crystal & system & theory & remark & adsorption energy (negative if bound) [eV] & change in adsorption energy from the clean surface (positive if weaker) [eV] \\
\hline
H$_2$ adsorbed on CsCl-type RuSi(110), Ru/Si termination, F precoverage 15.4 nm⁻² & surface cell area 0.97 nm² & r2SCAN+rVV10//rev-vdW-DF2 & the same calculation in rev-vdW-DF2 missed its lab check on clean surfaces; the surface itself rearranges; the layer rearranges into a lower form than its reference; an adsorbed state may be short-lived; the layer has a lower arrangement that the search missed; the search may have missed a lower arrangement of the layer; may include a further rebuilding of the surface; the layer is metastable & 0.31 & 0.80 \\